Simulation summary

MS-B86bl predicts that MgYZr2C (P4/mmm) has a formation energy per atom of -0.3 eV atom⁻¹.
DFT-PBEsol predicts that ZrNbP2 (R3m) has a formation energy per atom of -1.2 eV atom⁻¹.
DFT-PBEsol predicts that BaAu5 (P6/mmm) has a formation energy per atom of -0.4 eV atom⁻¹.
BLYP predicts that ZrIr2In (I4/mmm) has a formation energy per atom of -0.6 eV atom⁻¹.
DFT-HSE06 gives Hf3Ag (P4/mmm) a formation energy per atom of 0.0 eV atom⁻¹.
rVV10 gives ScGa3Se2Te4 (R3m) a formation energy per atom of -0.5 eV atom⁻¹.
DFT-PBEsol gives CaHN (Pnma) a formation energy per atom of -0.9 eV atom⁻¹.
DFT-r2SCAN gives AgCu8 (I4/mmm) a formation energy per atom of 0.0 eV atom⁻¹.